DFT results

At the HSE06 hybrid DFT level, rhombohedral PbSnTe$_{2}$ in R$\bar{3}$m shows a calculated band-gap energy of 0.72 eV. According to HISS, Ag2Ga2SSe3 in C2 has a max. Γ phonon freq. (computed cell) of 357.7 cm^-1. At the DFT-LDA level, tetragonal AgCdBaGe$_{2}$ in I$\bar{4}$m2 (remark: doubtful: it includes the strain energy of another functional's geometry) shows a formation enthalpy of -0.39 eV atom⁻¹. According to SevenNet-l3i5 (machine-learned potential), triclinic AlTlZnSeTe$_{3}$ in P1 has an incompressibility of 27 GPa. At the HSEsol level, tetragonal Cu$_{2}$Ta in I4/mmm shows a density of states N(E) averaged over approximately E$_{F}$ ± 0.4 eV of 0.582 states/eV per atom and a max. Γ phonon freq. (computed cell) of 228.0 cm^-1. According to DFT (PBEsol), RbHS in P21/m (+1.5% biaxial strain in the (010) plane) (remark: without LO-TO splitting) has a highest Γ-point phonon frequency of 2562 cm^-1. According to r2SCAN meta-GGA, Cs2NaAlH6 in Fm-3m has a max. Γ phonon freq. (computed cell) of 1435 cm^-1. At the DFT (PBEsol) level, monoclinic NbTiGe$_{2}$Si$_{2}$ in C2 shows an average volume per atom of 14.9 Å³ per atom. At the PET-OMat-S (machine-learned potential) level, tetragonal V$_{2}$BaP$_{2}$ in I4/mmm shows a Hill shear modulus of 41.26 GPa, a Young's modulus E in the Hill approximation of 105.8 GPa, a C11 of 118.6 GPa, a C12 of 74.98 GPa, a C13 of 57.14 GPa and a C33 of 115.9 GPa. At the BEEF-vdW level, monoclinic NbTaLu$_{2}$Se$_{8}$ in C2 shows an average volume per atom of 25.0 Å³ per atom. According to DFT (PBEsol), IrRh2Al3 in P4/mmm has an incompressibility of 224 GPa. At the DFT (PBEsol) level, tetragonal GaRh$_{2}$Ti in P4/mmm shows a ρ$_{calc}$ of 9.641 g/cm3, a mean nearest-neighbour (NN) spacing of 2.617 angstrom, a lattice parameter a of 2.914 angstrom, a cell parameter along the c axis of 6.558 angstrom and an average Ti-site bond length (12 nearest neighbors) of 2.749 angstrom. At the DFT (PBEsol) level, tetragonal Sn$_{2}$YLa in P4/mmm shows an average volume per atom of 27.5 Å³ per atom. At the WC level, orthorhombic Ca$_{2}$AsF in Pmmn shows an average volume per atom of 21.9 Å³ per atom. According to HISS, LuTiNO2 in I212121 has an incompressibility of 224 GPa. According to r2SCAN+rVV10, orthorhombic YSI in Pmmn has a calculated minimum direct band gap of 2.986 eV. According to r2SCAN meta-GGA, orthorhombic In$_{2}$ScYN$_{4}$ in Pmm2 (-3% uniaxial strain along [001]) has an E$_{strained}$ − E$_{unstrained}$ of 11.58 meV per atom and a uniaxial stress (tension positive) of -9.617 GPa. According to r2SCAN meta-GGA, Ba2ZrPtO6 in Fm-3m (remark: without LO-TO splitting) has a highest Γ-point phonon frequency of 782 cm^-1. According to PET-OMat-S (machine-learned potential), monoclinic TiLi$_{2}$Na$_{2}$O$_{4}$ in C2/m has a Hill shear modulus of 55.34 GPa, a Young's modulus E in the Hill approximation of 133.1 GPa, a Poisson's ratio (Voigt–Reuss–Hill average) of 0.203, a longitudinal acoustic velocity (polycrystalline average) of 7.256 km s⁻¹, a v$_{t}$ (polycrystal) of 4.430 km s⁻¹ and an elastic Debye temperature θ$_{D}$ of 650.3 K. According to WC, WIr in Cmmm has a density of states N(E) averaged over approximately E$_{F}$ ± 0.2 eV of 0.724 states/eV per atom and an average Fermi velocity of 4.091 10⁵ m/s. At the DFT (PBEsol) level, tetragonal BiGa$_{2}$Rh$_{4}$Nb$_{4}$Sb in I$\bar{4}$ shows a lowest ω$_{opt}$(Γ) (< 0 if imaginary) of 93.52 cm^-1. According to r2SCAN meta-GGA, tetragonal Cu$_{2}$Ni in I4/mmm (-2.4% uniaxial strain along [110], other dimensions held) (remark: without LO-TO splitting) has a highest Γ-point phonon frequency of 269 cm^-1. At the PET-OMat-S+D3(BJ) (machine-learned potential) level, orthorhombic TiZrMgO$_{5}$ in Cmc2$_{1}$ shows an average volume per atom of 12.5 Å³ per atom. According to DFT-LDA, orthorhombic PtCs$_{2}$P$_{2}$ in Cmcm has a v$_{t}$ (polycrystal) of 1.421 km s⁻¹ and an elastic Debye temperature θ$_{D}$ of 153.3 K. According to r2SCAN meta-GGA, Y2Ni2In in Immm has a ρ$_{calc}$ of 6.827 g/cm3, a mean nearest-neighbour (NN) spacing of 2.649 angstrom, a lattice parameter a of 4.325 angstrom, a unit-cell parameter b of 5.628 angstrom, a cell parameter along the c axis of 8.193 angstrom and an average Ni-site bond length (10 nearest neighbors) of 2.882 angstrom. At the HSE06 hybrid DFT level, trigonal La$_{2}$Na$_{2}$SSe$_{3}$ in P3m1 shows a calculated minimum direct band gap of 3.173 eV and a directional harmonic mean hole mass ⟨1/m$_{h}$*⟩⁻¹ of 0.762 m0. At the WC level, cubic CoFe$_{7}$ in Im$\bar{3}$m shows a magnetic moment of 2.26 μ_B/atom. According to PET-OMAD-S (machine-learned potential), NaLiSrBr4 in Cm (at 3 GPa) has an average volume per atom of 26.0 Å³ per atom. At the DFT (PBEsol) level, tetragonal Fe$_{5}$SiAs in P4/mmm (-3% biaxial strain in the (001) plane, other dimensions held) shows a magnetic moment of 1.18 μ_B/atom. According to DFT (PBEsol), δ-gallia has an ε$_{s}$ of 13.0. Experimentally, Ga2O3 (C2/m) has a static permittivity of 10 (approximate). At the DFT-LDA level, tetragonal RuTaN in P4/nmm shows an average volume per atom of 11.6 Å³ per atom. At the HSE12 level, tetragonal Al$_{2}$AuTi$_{3}$ in P4/mmm (remark: without LO-TO splitting) shows a highest Γ-point phonon frequency of 315 cm^-1.